With PBEsol, we obtain for a (10-10) slab of Sc2GaN3 [P-3m1] (slab thickness = 10.9 Å) (remark: doubtful: it includes the strain energy of another functional's geometry) a surface energy σ of 2.94 J m-2. Calculations on NiAs-type chromium monotelluride [P63/mmc] with HSE03 yield a maximum spin magnetic moment on a single atom of 3.961 μB. Experiment gives it an ordered moment of 2.45 μB (NiAs type, for Cr). With PBE, we obtain for F substituting for O in MgZn3O4 [I222] (under -1.5% of biaxial strain in the (100) plane, 1 in 16) a lattice parameter along the a axis of 4.545 Å, a b of 4.790 Å, a c of 9.087 Å, an average distance from the dopant site to its 4 nearest neighbors of 2.185 Å and a relative change in volume per atom of 1.641 %. Calculations on a two-dimensional crystal of InGa2Te3 with r2SCAN yield an average distance from each atom to its closest neighbor of 2.612 Å, a thickness d from the bottommost to the topmost atom of 5.145 Å, a lattice parameter along the a axis of 7.223 Å, a mean separation ⟨d⟩ between gallium and its 4 closest neighbors of 2.640 Å and a mean separation ⟨d⟩ between indium and its 4 closest neighbors of 2.792 Å. With PBE+D3(BJ), we obtain for a two-dimensional crystal of CrCo3O8 [R-3m] (2 monolayers) a cleaving energy of 0.33 J m-2. With PBEsol, we obtain for the B_Ge defect in Si4GeC3 [P-43m] (1 out of 4) (remark: doubtful) a near-Fermi-level density of states (DOS, window half-width ≈ 0.4 eV) of 0.176 states/eV per atom. Calculations on Zr2AlN [P63/mmc] with PBEsol yield a near-Fermi-level density of states (DOS, window half-width ≈ 0.4 eV) of 0.375 states/eV per atom. Calculations on NaMnFeAs2 [Cmme] with LDA yield a calculated bandgap of 0.00 eV. With PET-OMat-S (machine-learned potential), we obtain for the neutral V_In defect (site 1 of 2) in InGaP2 [P3m1] (vs. pure elements, 32 atoms/cell) an energy of formation of 3.66 eV. Calculations on a (001) slab of NaBH4 (sodium tetrahydroborate) [P42/nmc] (slab thickness = 8.7 Å) with r2SCAN yield an electron affinity of 0.53 eV. With PBEsol+D3(BJ), we obtain for a (0001) slab of corundum-type indium(III) oxide [R-3c] (slab thickness = 4.9 Å) (remark: doubtful: it includes the strain energy of another functional's geometry) a surface energy σ of 1.64 J m-2. With PBE+D3(BJ), we obtain for a (100) slab of BaCdSbF [P4/nmm] (slab thickness = 9.3 Å) an E_vac − E_VBM of 3.21 eV. With PW91, we obtain for HgMg3Zn2S4Se2 [Cm] a hole effective mass mh* harmonically averaged over directions of 0.507 m_e. Calculations on MgZnGe2O6 [C2/c] with MACE-MPA-0 (machine-learned potential) yield an arithmetic mean of the Voigt and Reuss shear moduli of 40.08 GPa, a Hill Young's modulus EH of 100.4 GPa, a highest phonon frequency at q = 0 for the cell used in the calculation of 794.7 cm-1, an enthalpy of mixing ΔH_mix from the C2/c end members MgGeO3 and ZnGeO3 of -3.047 meV per atom, a VRH Poisson's ratio of 0.252 and a polycrystalline longitudinal sound velocity of 5.154 km/s. With PBE, we obtain for a (010) slab of Mg2HgZnO4 [Amm2] (slab thickness = 4.0 Å) (remark: doubtful: the cells may differ in a second way, such as a distortion that only some of them made, so their differences needn't come from the stated change) a surface energy σ of 2.68 J m-2. With r2SCAN, we obtain for InAlNSb [P3m1] a near-Fermi-level density of states (DOS, window half-width ≈ 0.2 eV) of 0.207 states/eV per atom.